First-principles data

We ran RPBE on TaNbO₄ (Cmmm) and found that its density of states within about 0.2 eV of the Fermi energy is 0.480 states/eV per atom.